With r2SCAN+rVV10, we obtain for CuCd2GaTe4 (I-42m) a percent change of axes for 1 percent of volume (a) of 0.36 and a percent change of axes for 1 percent of volume (c) of 0.28.